{"compound": "Mn2CaSrO6", "space_group": "#20", "method": "r²SCAN+U", "largest atomic moment [μB]": 2.52, "magnetisation [T]": 0.00, "lead of parallel spins over the best other order [meV per magnetic atom]": -42}